With PBEsol, we obtain for KNaSr2Cl6 [R3] (-2.4% biaxial strain in the (10-10) plane) an effective mass of electrons of 0.43 m_e.
With PBEsol, we obtain for BaCa5O6 [C2/m] (+3% biaxial strain in the (001) plane) (remark: doubtful) an effective mass of electrons of 0.56 m_e.
With LDA, we obtain for C4H4I2ZnN2 [C2/c] an effective mass of electrons of 1.44 m_e.
With r2SCAN+D3(BJ), we obtain for AgCdS4Sb [I-4] an effective mass of electrons of 0.29 m_e.
Calculations on 9R perovskite barium metasilicate with HSE06 yield an effective mass of electrons of 0.41 m_e.
Calculations on C8H32N4O16P4 [I-4] (at 4 GPa) with r2SCAN+D3(BJ) yield an effective mass of electrons of 1.17 m_e.
Calculations on Mg4ZnSeTe4 [Cm] (+2.25% biaxial strain in the (001) plane) with HSE06 yield an effective mass of electrons of 0.18 m_e.
Calculations on Ba3BiNa3Sb2 [P-62m] with LDA yield an effective mass of electrons of 0.20 m_e.
Calculations on iron trigallide (FeGa3) [P4_2/mnm] (+4.5% shear strain between [100] and [001]) with PBEsol yield an effective mass of electrons of 0.90 m_e.
With PBEsol+U, we obtain for ZnSiO3 [R3c] an effective mass of electrons of 0.32 m_e.
With PBEsol, we obtain for BeSe5Zn4 [I-4] an effective mass of electrons of 0.12 m_e.
Calculations on Lu2OS2 [P2_1/c] (at 10 GPa) with PBEsol yield an effective mass of electrons of 1.15 m_e.
Calculations on lead molybdate (PbMoO4) [I4_1/amd] with r2SCAN-L yield an effective mass of electrons of 0.97 m_e.
Calculations on C3H6S [P21/c] (at 3 GPa) with HISS yield an effective mass of electrons of 4.20 m_e.
With PBEsol, we obtain for MgO6Sc2Si [P-6m2] an effective mass of electrons of 0.62 m_e.
With PBEsol, we obtain for Br2ClCs2Hg2I3 [Pm] (+1.6% uniaxial strain along [001], other dimensions held) an effective mass of electrons of 0.54 m_e.
With SG4, we obtain for O9PbSn4 [C2] an effective mass of electrons of 1.56 m_e.
Calculations on HInO3Se [P-1] (on the lattice of InSeO3F) with PBEsol yield an effective mass of electrons of 0.59 m_e.
Calculations on α-carbon tetrafluoride [C2/c] with LDA yield an effective mass of electrons of 1.85 m_e.
With r2SCAN, we obtain for Pb2SSe3Zn2 [R3m] an effective mass of electrons of 0.73 m_e.
Calculations on C9H9ClN2O2 [P-1] (+0.8% biaxial strain in the (001) plane) with LDA (remark: doubtful) yield an effective mass of electrons of 2.74 m_e.
Calculations on C10F4N4S4 [P2_1/c] (on the lattice of C10H4N4S4) with r2SCAN+D3(BJ) yield an effective mass of electrons of 2.63 m_e.
With MS0, we obtain for N4S3SeSr10 [P1] an effective mass of electrons of 0.33 m_e.
With r2SCAN, we obtain for CaMg5Se6 [C2/m] an effective mass of electrons of 0.36 m_e.
With TASK, we obtain for BiI6KMg [P312] an effective mass of electrons of 2.16 m_e.
Calculations on Ti5Pt4NiGe5 [R3m] (at 3 GPa) with PBEsol yield an effective mass of electrons of 2.25 m_e.
With vdW-DF2, we obtain for InSe6TlZn3 [R3] an effective mass of electrons of 0.07 m_e.
With r2SCAN+D3(BJ), we obtain for ZrSn2S4Se2 [Cm] (+2.4% uniaxial strain along [010]) an effective mass of electrons of 0.62 m_e.
With optB86b-vdW+U, we obtain for Ag2InAlSSe3 [P1] an effective mass of electrons of 0.10 m_e.
Calculations on BeSeTe3Zn3 [Amm2] with WC yield an effective mass of electrons of 0.12 m_e.
With LDA, we obtain for K5AgO2Se [P4/mmm] (-1% uniaxial strain along [001]) an effective mass of electrons of 0.50 m_e.
Calculations on F6PbPd [R-3m] with vdW-DF-C09 yield an effective mass of electrons of 0.62 m_e.